crystal  case  theory  average QTAIM atomic charge of Ge [e]  average QTAIM atomic charge of Hf [e]  average QTAIM atomic charge of Zr [e]  average QTAIM atomic charge of Ce [e]  average QTAIM atomic charge of O [e]
Ge/Ce co-substituted Pca2₁ Hf0.5Zr0.5O2 (Ge on 3.12% of cation sites, Ce on 3.12% of cation sites)  stress-free, one quasi-random Hf15Zr15GeCeO64 cell  r²SCAN+rVV10  2.50  2.73  2.69  2.41  -1.35
(Ge, Ce):Hf0.5Zr0.5O2, antipolar orthorhombic Pbca, Ge/(all cations) = 6.25%, Ce/(all cations) = 6.25%  stress-free, one quasi-random Hf14Zr14Ge2Ce2O64 cell  r²SCAN+rVV10  2.49  2.73  2.69  2.41  -1.34